Computed values

PBEsol+SOC run on RuBaSbO6 in P312, no. 149 finished: magnetic moment = 0.32 μ_B/atom
PBEsol+SOC run on HgMn2MgSTe3 in Pm, no. 6 (remark: not the ground state) finished: magnetic moment = 1.24 μ_B/atom
vdW-DF2 run on Ni4Pt4Fe in I4/mmm, no. 139, -0.8% uniaxial strain along [100] finished: magnetic moment = 0.72 μ_B/atom
GGA-PBEsol run on BiNdO2Te in P21/m, no. 11 finished: magnetic moment = 0.60 μ_B/atom
HISS run on Mn2Ni4PtPd in Pmmm, +1.5% biaxial strain in the (001) plane finished: magnetic moment = 1.63 μ_B/atom
MVS run on IrCr2AsO8 in Cmmm (remark: doubtful) finished: magnetic moment = 0.33 μ_B/atom
mBEEF run on cubic perovskite VBaO3 finished: magnetic moment = 0.20 μ_B/atom
GGA-PBEsol run on Mn2Ba3S6 in I4/mmm, no. 139, spins alternating (100) planes finished: magnetic moment = 0.00 μ_B/atom
PBEsol+SOC run on MnCuSrGe2 in I-4m2, no. 119 finished: magnetic moment = 0.67 μ_B/atom
HSE run on Al4Co5 in I4/mmm, on the lattice of Fe4Co5 finished: magnetic moment = 0.85 μ_B/atom
r²SCAN run on Ag3CoTi4 in P4/mmm, no. 123 finished: magnetic moment = 0.52 μ_B/atom
AM05 run on CoPt2Cu2 in P-3m1 finished: magnetic moment = 0.43 μ_B/atom
SCAN+rVV10 run on Sn2InCo3 in P4mm, no. 99 finished: magnetic moment = 0.78 μ_B/atom
r²SCAN run on GaNiMg2O6 in R3, no. 146, on the lattice of Mg2PtGaO6 finished: magnetic moment = 0.10 μ_B/atom
PBEsol+SOC run on U2N2Se in P-3m1 (remark: doubtful) finished: magnetic moment = 0.40 μ_B/atom
r²SCAN run on V5Ru4Co in P4/mmm, -1.5% biaxial strain in the (001) plane finished: magnetic moment = 0.53 μ_B/atom